| Formula | Space group | Functional | Lowest photon energy with direct absorption coefficient α_dir ≥ 1 μm⁻¹ [eV] | Calculated absorption threshold measured from the band-gap energy [eV] | Lowest photon energy with direct absorption coefficient α_dir ≥ 10 μm⁻¹ [eV] | Linear absorption coefficient (direct transitions, 589 nm) [per μm] | Ideal solar cell efficiency for a 0.5 μm thick absorber with direct absorption only [%] |
|---|---|---|---|---|---|---|---|
| orthorhombic Y2HfS5 | Cmcm | r2SCAN+rVV10 shifted to the HSE06 gap | 3.10 | 0.38 | 3.36 | 0.00 | 3.2 |
| scheelite-type potassium metaperiodate | - | r2SCAN shifted to the HSE06 gap | 4.53 | 0.09 | 5.01 | 0.00 | 0.0 |